Simulation summary

Formula  Symmetry  Method  Remark  Harmonic mean of the directional hole effective masses [m_0]
zinc metasilicate (ZnSiO3)  C2/m, no. 12  r2SCAN meta-GGA  doubtful  1.248
trilithium nitride (Li3N)  P6/mmm, no. 191  DFT-LDA  -  1.335